Computed values

| crystal | symmetry | case | functional | remark | E_form [eV] |
|---|---|---|---|---|---|
| vanadium(II) oxide | P4/nmm | neutral vanadium monovacancy, 32-atom host supercell, O-rich regime | PBEsol | doubtful | -5.96 |